{"compound": "Al7Mg5O16(001)", "space_group": "#10", "system": "O-terminated, with Al2O beneath and, on the other side, Mg-terminated, with 2 O and MgAl beneath", "method": "DFT (r2SCAN)", "mean surface energy γ [J/m2]": 1.25, "average tensile surface stress (τ11 + τ22)/2 [N/m]": 1.2}
{"compound": "ZnSnSbAs", "space_group": "R3m", "system": "(10-11) surface, ending in half a plane of Zn over Sb and, on the other side, ending in half a plane of Zn over As", "method": "r2SCAN+rVV10", "mean surface energy γ [J/m2]": 0.78, "average tensile surface stress (τ11 + τ22)/2 [N/m]": 0.9}
{"compound": "MoAl12", "space_group": "Im-3", "system": "(211) surface, ending in 2 Al over Al and, on the other side, ending in Al over Al, Al and Al", "method": "DFT (r2SCAN)", "mean surface energy γ [J/m2]": 1.38, "average tensile surface stress (τ11 + τ22)/2 [N/m]": 0.7}
{"compound": "Al18Mg3Ti2(100)", "space_group": "#227", "system": "terminated by 4 Al, with Al beneath and, on the other side, terminated by 2 Al, with MgAl4 beneath", "method": "DFT (r2SCAN)", "mean surface energy γ [J/m2]": 1.28, "average tensile surface stress (τ11 + τ22)/2 [N/m]": 1.2}
{"compound": "triclinic EuMo6S8(001)", "system": "S-terminated, with Mo beneath and, on the other side, Eu-terminated, with S beneath", "method": "DFT (r2SCAN)", "mean surface energy γ [J/m2]": 0.67, "average tensile surface stress (τ11 + τ22)/2 [N/m]": -0.6}
{"compound": "PtRh2Ti3(110)", "space_group": "#65", "system": "Ti-terminated, with Rh, Ti and Pt beneath and, on the other side, Rh-terminated, with Ti and Pt beneath", "method": "DFT (r2SCAN)", "mean surface energy γ [J/m2]": 2.40, "average tensile surface stress (τ11 + τ22)/2 [N/m]": 3.3}
{"compound": "HfMo2(111)", "space_group": "#227", "system": "terminated by 3 Mo, with Hf beneath and, on the other side, Hf-terminated, with Mo beneath", "method": "DFT (r2SCAN)", "mean surface energy γ [J/m2]": 3.02, "average tensile surface stress (τ11 + τ22)/2 [N/m]": 2.2}
{"compound": "Zr3Ta3N", "space_group": "Fd-3m", "system": "(110) surface, ending in half a plane of Ta over 2 Zr and, on the other side, ending in half a plane of Ta over Zr2Ta3N", "method": "DFT (r2SCAN)", "mean surface energy γ [J/m2]": 2.14, "average tensile surface stress (τ11 + τ22)/2 [N/m]": 2.3}
{"compound": "MgCdTe2", "space_group": "Pm", "system": "(101) surface, ending in CdTe (out of MgCdTe2) over MgCdTe2 and, on the other side, ending in MgTe (out of MgCdTe2) over MgCdTe2", "method": "r2SCAN+rVV10", "mean surface energy γ [J/m2]": 0.36, "average tensile surface stress (τ11 + τ22)/2 [N/m]": 0.1}
{"compound": "P2S6Te(0001)", "space_group": "#146", "system": "terminated by 3 S, with P beneath", "method": "r2SCAN+rVV10", "mean surface energy γ [J/m2]": 0.13, "cleavage energy [meV/Å²]": 16.1, "average tensile surface stress (τ11 + τ22)/2 [N/m]": -0.1}
{"compound": "praseodymium(II) oxide(111)", "space_group": "#225", "system": "O-terminated, with Pr beneath and, on the other side, Pr-terminated, with O beneath", "method": "DFT (r2SCAN)", "mean surface energy γ [J/m2]": 1.15, "average tensile surface stress (τ11 + τ22)/2 [N/m]": -2.5}
{"compound": "ordered GaSb0.75As0.25(210)", "space_group": "#215", "system": "Ga-terminated, with 2 Sb beneath and, on the other side, Ga-terminated, with SbAs beneath", "method": "r2SCAN+rVV10", "mean surface energy γ [J/m2]": 0.88, "average tensile surface stress (τ11 + τ22)/2 [N/m]": 2.0}
{"compound": "CoIrNbZn(111)", "space_group": "#216", "system": "terminated by a half layer of Co, with Zn beneath and, on the other side, terminated by a half layer of Co, with Nb beneath", "method": "DFT (r2SCAN)", "mean surface energy γ [J/m2]": 2.46, "average tensile surface stress (τ11 + τ22)/2 [N/m]": 1.8}
{"compound": "As2YbZn2(10-10)", "space_group": "#164", "system": "ZnAs-terminated, with ZnAs beneath and, on the other side, Yb-terminated, with ZnAs beneath", "method": "DFT (r2SCAN)", "mean surface energy γ [J/m2]": 1.00, "average tensile surface stress (τ11 + τ22)/2 [N/m]": 0.9}
{"compound": "AlCuSTe(101)", "space_group": "#24", "system": "Te-terminated, with Al beneath and, on the other side, Cu-terminated, with S beneath", "method": "DFT (r2SCAN)", "mean surface energy γ [J/m2]": 0.42, "average tensile surface stress (τ11 + τ22)/2 [N/m]": -0.2}
{"compound": "ε-Al30Mg23(01-12)", "system": "terminated by Mg (out of MgAl), with Mg, MgAl and Al beneath and, on the other side, terminated by Al (out of MgAl), with Al, Al, Mg, Al, MgAl, Al, 2 Mg, MgAl, Al, MgAl, MgAl, MgAl, MgAl, Al, MgAl2, MgAl2, Al, MgAl, MgAl, MgAl, MgAl, Al, MgAl, 2 Mg, Al, MgAl, Al, Mg, Al, Al, MgAl and Mg beneath", "method": "DFT (r2SCAN)", "mean surface energy γ [J/m2]": 0.85, "average tensile surface stress (τ11 + τ22)/2 [N/m]": 1.0}
{"compound": "Zn2Sn2Sb3As", "space_group": "C2", "system": "(110) surface, ending in Sb over Zn and, on the other side, ending in Zn over As", "method": "r2SCAN+rVV10", "mean surface energy γ [J/m2]": 0.71, "average tensile surface stress (τ11 + τ22)/2 [N/m]": 1.1}
{"compound": "Cu2ZnSiSe2S2", "space_group": "Fmm2", "system": "(113) surface, ending in Cu over S and, on the other side, ending in Se over Si", "method": "DFT (r2SCAN)", "mean surface energy γ [J/m2]": 0.50, "unoccupied surface-state depth (Ec − Ess) [eV]": 0.31, "average tensile surface stress (τ11 + τ22)/2 [N/m]": 0.2}
{"compound": "C3OY8(10-17)", "space_group": "#166", "system": "terminated by 2 Y, with 2 Y, 2 C and 2 Y beneath and, on the other side, terminated by 2 Y, with 2 Y, CO and 2 Y beneath", "method": "r2SCAN+rVV10", "mean surface energy γ [J/m2]": 1.58, "average tensile surface stress (τ11 + τ22)/2 [N/m]": 1.3}
{"compound": "Ag2LaSn2Y(10-10)", "space_group": "#156", "system": "terminated by Y (out of LaY), with AgSn beneath and, on the other side, terminated by La (out of LaY), with AgSn beneath", "method": "DFT (r2SCAN)", "mean surface energy γ [J/m2]": 1.32, "average tensile surface stress (τ11 + τ22)/2 [N/m]": -0.6}
{"compound": "Co5Sb5V4(110)", "space_group": "#82", "system": "terminated by a half layer of Sb, with Co beneath", "method": "DFT (r2SCAN)", "mean surface energy γ [J/m2]": 1.74, "position of filled surface states above the valence band edge [eV]": 0.28, "unoccupied surface-state depth (Ec − Ess) [eV]": 0.35, "average tensile surface stress (τ11 + τ22)/2 [N/m]": 1.5}
{"compound": "In5IrSr(101)", "space_group": "#123", "system": "Sr-terminated, with In beneath and, on the other side, In-terminated, with In and IrIn beneath", "method": "DFT (r2SCAN)", "mean surface energy γ [J/m2]": 0.84, "average tensile surface stress (τ11 + τ22)/2 [N/m]": 1.2}
{"compound": "Be2SnSiP4", "space_group": "I-4", "system": "(101) surface, ending in half a plane of Be over P and Sn and, on the other side, ending in half a plane of Be over P", "method": "DFT (r2SCAN)", "mean surface energy γ [J/m2]": 1.21, "average tensile surface stress (τ11 + τ22)/2 [N/m]": 1.2}
{"compound": "BaNiSn3", "space_group": "I4mm", "system": "(101) surface, ending in Sn over Ni and, on the other side, ending in Ba over Sn and Sn", "method": "DFT (r2SCAN)", "mean surface energy γ [J/m2]": 0.80, "average tensile surface stress (τ11 + τ22)/2 [N/m]": 1.2}